DFT results

1. K2TiF4Cl2 (C2/m): PBE0 elastic Debye temperature 229.5 K
2. TaRh2Al (P4/mmm): LDA elastic Debye temperature 430.7 K